{"formula": "a-In–Ga–Zn–O with cation ratio In:Ga:Zn = 3:2:1", "case": "Zn atom (bonded to 5 O; 3.76 Å from the defect) at an O vacancy holding one H (charge +1; as H on metal; the missing O was bonded to 1 In, 1 Ga and 2 Zn; nearest metals Ga at 1.9 Å, Zn at 2.3 Å, In at 2.5 Å, Zn at 2.6 Å and Ga at 3.2 Å)", "xc": "r2SCAN", "remark": "such values missed their lab check; a learned potential made the glass; includes a lasting rearrangement of the glass", "electric quadrupole interaction constant C_Q(⁶⁷Zn) [MHz]": -8.1, "asymmetry parameter η of the electric field gradient tensor": 0.71}
{"formula": "a-In–Ga–Zn–O with cation ratio In:Ga:Zn = 1:4:1", "case": "Zn atom (bonded to 4 O; 2.57 Å from the defect) at interstitial H (charge -1; as a hydroxyl; nearest metals Ga at 2.4 Å, In at 2.4 Å, Ga at 2.5 Å, Zn at 2.6 Å and Ga at 2.7 Å)", "xc": "LAK on r²SCAN geometries", "remark": "such values missed their lab check; a learned potential made the glass; metals trap two of the electrons, and in HSE06 such forms are almost never as stable as charge +1", "electric quadrupole interaction constant C_Q(⁶⁷Zn) [MHz]": -16.2}
{"formula": "amorphous In-Ga-Zn oxide (In:Ga:Zn = 1:3:6)", "case": "Zn atom (bonded to 4 O; 3.79 Å from the defect) at interstitial H (charge -1; as a hydroxyl; nearest metals Zn at 2.6 Å, Zn at 2.7 Å, Zn at 2.9 Å, Ga at 3.0 Å and In at 3.2 Å)", "xc": "r2SCAN", "remark": "such values missed their lab check; a learned potential made the glass; it may ionize in a larger cell; metals trap two of the electrons, and in HSE06 such forms are almost never as stable as charge +1; the sign means little, as η is near 1", "electric quadrupole interaction constant C_Q(⁶⁷Zn) [MHz]": -11.8, "asymmetry parameter η of the electric field gradient tensor": 0.96}
{"formula": "amorphous In-Zn mixed oxide with a molar In-to-Zn ratio of 1:3", "case": "Zn atom (bonded to 4 O; 3.36 Å from the defect) at interstitial H (charge -1; as H on metal; nearest metals In at 1.8 Å, Zn at 2.5 Å, Zn at 2.6 Å, Zn at 2.7 Å and Zn at 3.2 Å)", "xc": "r2SCAN", "remark": "such values missed their lab check; a learned potential made the glass; usually not the lowest form at this charge", "electric quadrupole interaction constant C_Q(⁶⁷Zn) [MHz]": -15.7, "asymmetry parameter η of the electric field gradient tensor": 0.27}
{"formula": "amorphous Ga-Zn oxide (Ga:Zn = 2:1)", "case": "Zn atom (neighbours O at 1.92, 1.96, 1.98 and 2.11 Å; nearest metal Ga at 2.69 Å; 3.39 Å from the defect) at interstitial H (charge +1; as a hydroxyl; nearest metals Ga at 2.5 Å, Zn at 2.6 Å, Ga at 3.2 Å, Zn at 3.3 Å and Ga at 3.3 Å)", "xc": "r2SCAN", "remark": "such values missed their lab check; a learned potential made the glass; includes a lasting rearrangement of the glass", "electric quadrupole interaction constant C_Q(⁶⁷Zn) [MHz]": 18.7, "asymmetry parameter η of the electric field gradient tensor": 0.70}
{"formula": "amorphous In-Ga-Zn oxide (In:Ga:Zn = 3:1:1)", "case": "Zn atom (bonded to 4 O; to 3 O without the defect; 3.68 Å from the defect) at an O vacancy holding two H (charge 0; as two H on metals; the missing O was bonded to 3 In and 1 Zn; nearest metals In at 2.1 Å, In at 2.1 Å, Zn at 2.3 Å, In at 2.5 Å and Zn at 2.9 Å)", "xc": "LAK on r²SCAN geometries", "remark": "such values missed their lab check; a learned potential made the glass", "electric quadrupole interaction constant C_Q(⁶⁷Zn) [MHz]": 39.4}
{"formula": "amorphous In-Ga-Zn oxide (In:Ga:Zn = 1:1:4)", "case": "Zn atom (bonded to 4 O and 1 H; to 4 O without the defect; 2.17 Å from the defect) at interstitial H (charge -1; as H on metal; nearest metals Zn at 1.9 Å, In at 1.9 Å, Zn at 2.2 Å, Zn at 2.5 Å and Zn at 3.2 Å)", "xc": "HSE06 on r²SCAN geometries", "remark": "such values missed their lab check; a learned potential made the glass; usually not the lowest form at this charge; includes a lasting rearrangement of the glass", "electric quadrupole interaction constant C_Q(⁶⁷Zn) [MHz]": -11.4}
{"formula": "a-In–Ga–Zn–O with cation ratio In:Ga:Zn = 1:1:2", "case": "Zn atom (bonded to 4 O at 1.94 to 2.20 Å), defect-free, quenched sample 7", "xc": "r²SCAN with semicore states", "remark": "such values missed their lab check; a learned potential made the glass", "electric quadrupole interaction constant C_Q(⁶⁷Zn) [MHz]": 31.4}